Computed values

## K2La2Zn13 in R-3m
r2SCAN+rVV10 results
formation energy: -0.16 eV per atom